rhombohedral CSeY2 [R-3m] | DFT (PBEsol) | a: 3.719 Å | c-axis length: 19.46 Å | density: 5.747 g/cc | mean nearest-neighbor separation: 2.611 Å | closest atom–atom distance: 2.522 Å
hexagonal MoN7W6 [P-6m2], Cl dopant on a N site (site 2 of 4), 4.76% Cl-doped | r2SCAN+D3(BJ)-ATM (remark: doubtful: the cell isn't fully relaxed) | average DOS within approximately ±0.4 eV of the Fermi level: 0.480 states/eV per atom
SrCaSi [Pnma], (010) surface, 7.3 Å film | DFT (PBE) | E_vac − E_VBM: 2.14 eV
SbAs [R3m], neutral As vacancy, 32-atom cell, As-rich | MACE-MPA-0 (machine-learned potential) | E_form: 1.16 eV